{"compound": "tetragonal NiSiZr", "space_group": "No. 129", "system": "Cu dopant on a Ni site, 1-in-8 replacement", "method": "HSE", "substitution energy [eV]": 0.58}